Q: What does DFT (LDA) give for CeOSe (#216)?
A: The cell volume per atom is 19.7 Å³/atom.